| formula | system | functional | remark | ν̃_harm [1/cm] |
|---|---|---|---|---|
| α-cristobalite SiO2(101) with a single-silanol density of 4.9 nm⁻² | band of the bend of HfH bonded to two Cl and two O (mixed with the motion of the slab's own bonds; Si-O stretch of OH bonded to Hf and Si; one mode per cell) at the reacting site after the step O-HfCl3* + H2 → O-HfHCl2* + HCl (earlier: HfCl4 binds at O-H and loses Cl as HCl), supercell cross-section 1.6 nm² | DFT (PBEsol) | such values missed their lab check in r2SCAN+rVV10; the product may have lower forms; less sure, as it couples to atoms that were held | 772 |